Simulation summary

| Formula | Space group | Case | Theory | Result |
|---|---|---|---|---|
| LaAg₈Al₄ | I4/mmm | (101) surface, top layer LaAg₂Al₂, then Ag and, on the other side, top layer Ag, then Ag and Ag₂Al₂ | DFT (r2SCAN) | surface energy averaged over both terminations 1.10 J m-2; mean surface stress (fxx + fyy)/2 (tension positive) 0.9 N/m |
| Ba₂Ga₂SiO₇ | P2₁ | (100) surface, top layer half a plane of Ba, then O, from the bulk band edges | hybrid DFT (HSE06) | E_vac − E_CBM -1.51 eV |
| SrCaZnSbAs | Cmc21 | (100) surface, ending in SrCaZnSbAs over SrCaZnSbAs, from the bulk band edges | hybrid DFT (HSE06) | E_vac − E_VBM 3.74 eV |
| Mo3Cr2MnB4 | Amm2 | (010) surface, ending in half a plane of B over Mo | DFT (r2SCAN) | vacuum work function 4.64 eV |
| AgIn₂AsS₂ | I-4m2 | Sn atom occupying an In lattice site (SnIn) | DD-RSH-CAM | (+1/0) charge transition level above the VBM 0.99 eV; (+1/0) charge transition level below the CBM 0.00 eV |
| K₃LiP₂O₇ | C222₁ | (001) surface, top layer half a plane of K, then O, from the bulk band edges | DFT (r2SCAN) | E_vac − E_VBM 5.13 eV |
| LaGa₂ | P6/mmm | neutral vacancy on the Ga sublattice (VGa), Ga-rich | DFT (r2SCAN) | formation energy E_f 2.32 eV |
| Ag₂Ga₂Te₃Se | C2 | (11-1) surface, top layer GaTe, then AgTe, from the bulk band edges | r2SCAN+rVV10 | E_vac − E_CBM 4.48 eV |
| Sr₃CaHf₄O₁₂ | Pm | vacancy on the Sr sublattice (VSr), site 1b at 0.5 0.5 0.44 | r2SCAN with HSE06 band edges | (+2/+1) charge transition level above the VBM 0.30 eV; (+2/+1) charge transition level below the CBM 5.61 eV; (-1/-2) charge transition level above the VBM 1.19 eV; (-1/-2) charge transition level below the CBM 4.72 eV |
| zinc-blende GaP | F-43m | Mg on Ga's site next to Te on P's site | hybrid DFT (HSE06) | net spin moment at charge 0 0 Bohr magnetons |
| TiBrCl | Pmn21 | - | r2SCAN+U+rVV10 | cell volume per atom 25.3 Å^3/atom |
| ScNiSi | Pnma | (101) surface, top layer Sc₂Si, then Ni | DFT (r2SCAN) | azimuthally averaged tensile surface stress 0.5 N/m |